1. α-cristobalite SiO2(101) with 4.9 single silanols per nm², surface O atom (bonded to Si, and to Mo of the adsorbate; 0.2 Å below the adsorbate-free surface's top heavy atom) beside the adsorbed product of the step O-MoCl4* + H2O → O-MoCl3(OH)* + HCl (earlier: MoCl5 binds at O-H and loses Cl as HCl), coverage 0.61 per nm²: r2SCAN ΔSCF on r2SCAN+rVV10 geometries (remark: its lab check passed, but had no case like this; the product may have lower forms) O 1s core ionization energy (relative to the vacuum level of the surface with no adsorbate, calibrated using one experimental peak) 538.33 eV, ΔEB(O 1s) relative to the substrate line 0.35 eV, initial-state contribution to the O 1s core-level shift relative to the substrate peak 1.56 eV, O 1s final-state shift vs. the substrate line -1.21 eV
2. Si (Fd-3m), N on Si's site at the 90° Shockley partial, Burgers vector 1/6⟨112⟩, line along ⟨110⟩, glide plane (111), core structure: glide set, with the double-period reconstruction, one defect per 15.4 Å of line: dielectric-dependent r2SCAN hybrid on r2SCAN geometries (remark: the same calculation in r2SCAN missed its lab check) Eb to the dislocation (q = 0, Eb > 0 attractive) 1.27 eV
3. saddle point of the gas-phase SiCl₃(CH₂CH₂CH₃) + Si(OCH₃)(OSiH₃)₃ → SiCl₂(OCH₃)(CH₂CH₂CH₃) + SiCl(OSiH₃)₃ reaction, singlet path; second reactant: a molecular model of a methoxy group; surface modeled: silica: ωB97X-D3(BJ) imag. freq. (abs. value) 89 1/cm, q_Hirshfeld (first reactant fragment) -0.02 e
4. TiN (Fm-3m), in shear on (001) along [110], other stresses relaxed: RPBE (remark: not checked against measurements) engineering shear strain γm corresponding to the stress maximum 28 %
5. one Ti atom on freestanding single-layer h-BN with an isolated N monovacancy, initial adsorption site, atom arriving from below: r2SCAN+rVV10 q_Bader(Ti) 0.87 e, m_Hirshfeld(Ti) 0.63 μB, total spin moment of the cell 1 μB, d_min(Ti–B) 2.16 Å
6. clean Rh(111) surface, surface Rh atom (bonded to 9 Rh, and to W of the adsorbate; level with the adsorbate-free surface's top heavy atom) beside reacted WCl6 (split into Cl5W (on Rh) and Cl (on Rh)), coverage 1.01 × 10¹⁴ cm⁻²: r2SCAN on r2SCAN+rVV10 geometries (remark: other products may be lower) ground-state Bader charge of Rh -0.11 e, atoms-in-molecules (AIM) charge on Rh with the core vacancy present and its charge counted -0.21 e
7. NiAl intermetallic (#221), free-standing (111) slab, 0.74 nm thick,, thickness 9 atomic layers, two Al-terminated surfaces, plus an ordered top-side N adlayer, areal density 7.1 at./nm², T = 300 K, I ∥ [101̄], resolved by atomic-sphere weights: r2SCAN fraction of the ballistic conductance carried by the adsorbed N atoms 4.6 %, fraction of the ballistic conductance carried by layer 1 from the top (Al) 1.8 %, fraction of the ballistic conductance carried by layer 2 from the top (Ni) 17.2 %, fraction of the ballistic conductance carried by layer 3 from the top (Al) 1.4 %, fraction of the ballistic conductance carried by layer 4 from the top (Ni) 21.4 %, fraction of the ballistic conductance carried by layer 5 from the top (Al) 2.0 %
8. W(110) with 3.5×10¹⁴ Br/cm² on its terrace, etch step *WBr2 + *Br → WBr3(g) (the W is an adatom, and takes Br from the terrace), cell area 1.13 nm²: RPBE//r2SCAN+rVV10 (remark: not checked against measurements; the open-shell product is less sure) ΔE_rxn (to separated products) 4.76 eV, desorption energy (E_des) of the gas-phase product 4.19 eV
9. gas-phase dissociative ionization e⁻ + BH3(NCMe) → BH3⁺ + MeCN + 2 e⁻, NCMe: acetonitrile: PBE0-D3(BJ)//ωB97X-D3(BJ) (remark: not checked against measurements) thermochemical threshold at 0 K 12.80 eV
10. C impurity at the (112̄3) symmetric tilt boundary with [11̄00] tilt axis in hexagonal close-packed Ru, one solute per 0.83 nm² of boundary area: PBEsol (remark: only its sign in r2SCAN was checked against measurements) Rice-Wang embrittlement energy per solute atom, signed negative for embrittlers and positive for cohesion enhancers, solute at its lowest-energy site on either fracture surface -0.56 eV
11. ferroelectric Pca2_1 Hf₀.₅Zr₀.₅O₂(001) film sandwiched between Mo(110) electrodes under short-circuit conditions, 8 cation planes thick, ordered alloy, bcc Mo strained to fit the film, abrupt single-domain model, polarization counted from cubic fluorite, with 1 O added for each outermost cation at its top interface, polarized toward the top interface: LDA on r2SCAN+rVV10 geometries (remark: not checked against measurements) change in conduction band offset at the top electrode relative to the stoichiometric interface 0.16 eV
12. monoclinic HfO₂, substitutional N on the O site (NO), charge -1, on the O site with 4 Hf at 2.14 to 2.25 Å, atom: O with 3 Hf at 2.02 to 2.15 Å and 1 N at 2.57 Å, 2.6 Å from the defect: r2SCAN ground-state Bader charge of O -1.29 e, Bader charge difference Δq of O (defective minus pristine crystal) 0.00 e